First-principles data

low quartz (SiO2), vacancy–C complex (V_O–C_Si), μ_tot(q = -2) = 0 μB, μ_tot(q = -3) = 1 μB, q = -2 in a metastable atomic configuration | DD-r2SCAN (remark: it has rearranged away from the named sites; an unsure charge correction; one vibration describes it poorly; such values missed their lab check) | Huang–Rhys S of the final charge state -2 after a vertical transition at the geometry of charge state -3 62 | effective phonon frequency ħΩ for charge state -2 in the -2/-3 configuration coordinate diagram 40 meV | effective phonon frequency ħΩ for charge state -3 in the -2/-3 configuration coordinate diagram 20 meV
beta-Ga2O3 in C2/m, substitutional K on the Ga site (K_Ga), 6-fold O-coordinated Ga site, mean distance 2.00 Å, total magnetic moment 0 μB for q = 0 and 1 μB for q = -1 | HISS (remark: a lower electronic state was found; one charge is never the lowest (negative U); one vibration describes it poorly; from an extrapolated curve; such values missed their lab check) | Huang–Rhys S of the final charge state -1 after a vertical transition at the geometry of charge state 0 130
monoclinic HfO2 in P2_1/c, H–Ti complex (H_i–Ti_Hf), μ_tot(q = 0) = 1 μB, μ_tot(q = -1) = 0 μB, q = 0 in a metastable atomic configuration | HSE06 hybrid DFT (remark: one charge is never the lowest (negative U); a lower electronic state was found; one vibration describes it poorly; such values missed their lab check) | Huang–Rhys S of the final charge state 0 after a vertical transition at the geometry of charge state -1 35 | effective phonon frequency ħΩ for charge state 0 in the 0/-1 configuration coordinate diagram 94 meV | Huang–Rhys S of the final charge state -1 after a vertical transition at the geometry of charge state 0 31 | effective phonon frequency ħΩ for charge state -1 in the 0/-1 configuration coordinate diagram 76 meV
diamond cubic Si in Fd-3m, Au on Si's site next to interstitial Si, net spin 0 μB at charge +1 and 1 μB at charge 0 | HSE06 hybrid DFT (remark: it has rearranged away from the named sites; one charge is never the lowest (negative U); one vibration describes it poorly; from an extrapolated curve; such values missed their lab check) | Huang–Rhys S of the final charge state 0 after a vertical transition at the geometry of charge state +1 23
4H-SiC in P6_3mc, F–C complex (F_C–C_Si), hexagonal Si site plus cubic (k) C site, M(q = +2) = 1 μ_B, M(q = +1) = 0 μ_B | HISS (remark: may be a broken-symmetry spin state; one vibration describes it poorly; such values missed their lab check) | Huang–Rhys S of the final charge state +2 after a vertical transition at the geometry of charge state +1 21 | effective phonon frequency ħΩ for charge state +2 in the +2/+1 configuration coordinate diagram 33 meV | Huang–Rhys S of the final charge state +1 after a vertical transition at the geometry of charge state +2 12 | effective phonon frequency ħΩ for charge state +1 in the +2/+1 configuration coordinate diagram 42 meV | free-to-bound emission linewidth at 0 K (hole capture in charge state +1) 0.33 eV
hexagonal La2O3 in P-3m1, C on O's site, net spin 0 μB at charge +6 and 1 μB at charge +5, in a metastable form at charge +5 | r2SCAN meta-GGA (remark: it has rearranged away from the named sites; one charge is never the lowest (negative U); an unsure charge correction; one vibration describes it poorly; such values missed their lab check) | Huang–Rhys S of the final charge state +6 after a vertical transition at the geometry of charge state +5 47 | effective phonon frequency ħΩ for charge state +6 in the +6/+5 configuration coordinate diagram 16 meV | Huang–Rhys S of the final charge state +5 after a vertical transition at the geometry of charge state +6 48 | effective phonon frequency ħΩ for charge state +5 in the +6/+5 configuration coordinate diagram 18 meV | emission bandwidth at 0 K for electron capture by a center of charge +6 0.38 eV
beta-Si3N4, O–O complex (O_i–O_N), 3-fold Si-coordinated N site, mean distance 1.74 Å, total magnetic moment 1 μB for q = -2 and 0 μB for q = -3 | r2SCAN meta-GGA (remark: one charge is never the lowest (negative U); one vibration describes it poorly; such values missed their lab check) | Huang–Rhys S of the final charge state -2 after a vertical transition at the geometry of charge state -3 34 | effective phonon frequency ħΩ for charge state -2 in the -2/-3 configuration coordinate diagram 48 meV | Huang–Rhys S of the final charge state -3 after a vertical transition at the geometry of charge state -2 37 | effective phonon frequency ħΩ for charge state -3 in the -2/-3 configuration coordinate diagram 41 meV | free-to-bound emission linewidth at 0 K (hole capture in charge state -3) 0.50 eV
HfZrO4 in Pc, Hf vacancy (V_Hf), net magnetization 0 μB (q = 0), 1 μB (q = -1) | HISS (remark: the same atoms are lower as another defect; a lower electronic state was found; one vibration describes it poorly; such values missed their lab check) | Huang–Rhys S of the final charge state 0 after a vertical transition at the geometry of charge state -1 32 | effective phonon frequency ħΩ for charge state 0 in the 0/-1 configuration coordinate diagram 96 meV | Huang–Rhys S of the final charge state -1 after a vertical transition at the geometry of charge state 0 120 | effective phonon frequency ħΩ for charge state -1 in the 0/-1 configuration coordinate diagram 34 meV